When the (110) surface of Pd7SnP2 (Fmmm) (5.9 Å film) is calculated with HSE06 hybrid DFT, the density of states within about 0.2 eV of the Fermi level is 0.309 states/eV per atom.
When a (10-10) film of Ti3In (about 10 Å thick, with Sn for the outermost In) is calculated with DFT (PBEsol), the density of states within about 0.2 eV of the Fermi level is 1.380 states/eV per atom, the spin polarisation near the Fermi level is 8.34 % and the largest spin moment on one atom is 0.672 μB.